Computed values

With r2SCAN meta-GGA, we obtain for HfZr2Al (space group I4/mmm) a phonon-limited basal-plane resistivity at 300 K of 31.38 μΩ-cm, a phonon resistivity ρ$_{ph}$ parallel to c at T = 300 K of 101.6 μΩ-cm, a λ$_{ep}$ of 0.532 and an electronic mean free path ℓ at 300 K of 3.713 nm.
With r2SCAN meta-GGA, we obtain for RuAl$_5$ (space group I4/mcm) (lattice parameters set to CoAl$_5$ values) a phonon-limited basal-plane resistivity at 300 K of 36.74 μΩ-cm, a phonon resistivity ρ$_{ph}$ parallel to c at T = 300 K of 37.24 μΩ-cm, a λ$_{ep}$ of 0.470 and an electronic mean free path ℓ at 300 K of 5.042 nm.
With r2SCAN meta-GGA, we obtain for WAg (space group P4/nmm) a phonon-limited basal-plane resistivity at 300 K of 14.47 μΩ-cm, a phonon resistivity ρ$_{ph}$ parallel to c at T = 300 K of 25.23 μΩ-cm, a λ$_{ep}$ of 0.270 and an electronic mean free path ℓ at 300 K of 9.788 nm.
With r2SCAN meta-GGA, we obtain for Hf$_2$NiGa (space group P4/mmm) a phonon-limited basal-plane resistivity at 300 K of 74.70 μΩ-cm, a phonon resistivity ρ$_{ph}$ parallel to c at T = 300 K of 50.51 μΩ-cm, a λ$_{ep}$ of 1.128 and an electronic mean free path ℓ at 300 K of 2.086 nm.
Calculations on IrNiCu$_4$ (space group P4/mmm) with r2SCAN meta-GGA yield a phonon-limited basal-plane resistivity at 300 K of 7.918 μΩ-cm, a phonon resistivity ρ$_{ph}$ parallel to c at T = 300 K of 19.06 μΩ-cm and an electronic mean free path ℓ at 300 K of 9.612 nm.
Experiment gives ScB2 (P6/mmm) a resistivity of 55 μΩ cm (293 K, approximate, read from a figure) and a resistivity of 55 μΩ cm. Calculations on AlB2-type ScB$_2$ (space group P6/mmm) with r2SCAN meta-GGA yield a phonon-limited basal-plane resistivity at 300 K of 8.381 μΩ-cm, a phonon resistivity ρ$_{ph}$ parallel to c at T = 300 K of 9.246 μΩ-cm, a λ$_{ep}$ of 0.316 and an electronic mean free path ℓ at 300 K of 13.55 nm.
Calculations on InZrAg (space group P63/mmc) (on the lattice of MgZrAg) with DFT (PBEsol) yield a phonon-limited basal-plane resistivity at 300 K of 81.98 μΩ-cm, a phonon resistivity ρ$_{ph}$ parallel to c at T = 300 K of 14.33 μΩ-cm, a λ$_{ep}$ of 0.675 and an electronic mean free path ℓ at 300 K of 3.453 nm.
With r2SCAN meta-GGA, we obtain for Y$_3$ZnAl$_3$Si$_2$ (space group P$\bar{6}$2m) a phonon-limited basal-plane resistivity at 300 K of 42.54 μΩ-cm, a phonon resistivity ρ$_{ph}$ parallel to c at T = 300 K of 55.13 μΩ-cm, a λ$_{ep}$ of 0.377 and an electronic mean free path ℓ at 300 K of 5.873 nm.
Calculations on Ti$_3$Mo$_5$ (space group P4mm) with r2SCAN meta-GGA yield a phonon-limited basal-plane resistivity at 300 K of 32.80 μΩ-cm, a phonon resistivity ρ$_{ph}$ parallel to c at T = 300 K of 60.66 μΩ-cm, a λ$_{ep}$ of 1.087 and an electronic mean free path ℓ at 300 K of 3.371 nm.
With r2SCAN meta-GGA, we obtain for Ta2Nb3C2N3 (space group P-6m2) a phonon-limited basal-plane resistivity at 300 K of 25.95 μΩ-cm, a phonon resistivity ρ$_{ph}$ parallel to c at T = 300 K of 236.4 μΩ-cm, a λ$_{ep}$ of 0.488 and an electronic mean free path ℓ at 300 K of 4.404 nm.
Calculations on WIr (space group I41/amd) with r2SCAN meta-GGA yield a phonon-limited basal-plane resistivity at 300 K of 24.58 μΩ-cm, a phonon resistivity ρ$_{ph}$ parallel to c at T = 300 K of 17.12 μΩ-cm, a λ$_{ep}$ of 0.714 and an electronic mean free path ℓ at 300 K of 3.721 nm.
Calculations on TiZn5Sb (space group P4/mmm) with r2SCAN meta-GGA yield a phonon-limited basal-plane resistivity at 300 K of 25.85 μΩ-cm, a phonon resistivity ρ$_{ph}$ parallel to c at T = 300 K of 34.71 μΩ-cm, a λ$_{ep}$ of 0.513 and an electronic mean free path ℓ at 300 K of 5.057 nm.
With r2SCAN meta-GGA, we obtain for TaNb$_2$TiN$_4$ (space group P3m1) a phonon-limited basal-plane resistivity at 300 K of 38.63 μΩ-cm, a phonon resistivity ρ$_{ph}$ parallel to c at T = 300 K of 298.0 μΩ-cm, a λ$_{ep}$ of 0.442 and an electronic mean free path ℓ at 300 K of 8.082 nm.
Calculations on LaAu$_4$In$_2$ (space group I4/mmm) with r2SCAN meta-GGA yield a phonon-limited basal-plane resistivity at 300 K of 24.84 μΩ-cm, a phonon resistivity ρ$_{ph}$ parallel to c at T = 300 K of 27.88 μΩ-cm, a λ$_{ep}$ of 0.454 and an electronic mean free path ℓ at 300 K of 7.385 nm.
Calculations on NbMo$_2$ (space group P4/nmm) with r2SCAN meta-GGA yield a phonon-limited basal-plane resistivity at 300 K of 5.372 μΩ-cm, a phonon resistivity ρ$_{ph}$ parallel to c at T = 300 K of 7.326 μΩ-cm, a λ$_{ep}$ of 0.281 and an electronic mean free path ℓ at 300 K of 16.87 nm.
Calculations on Sr2Ir2GaSi (space group P4mm) (on the lattice of Sr2Ir2GaGe) with r2SCAN meta-GGA yield a phonon-limited basal-plane resistivity at 300 K of 36.08 μΩ-cm, a phonon resistivity ρ$_{ph}$ parallel to c at T = 300 K of 29.11 μΩ-cm, a λ$_{ep}$ of 0.268 and an electronic mean free path ℓ at 300 K of 7.097 nm.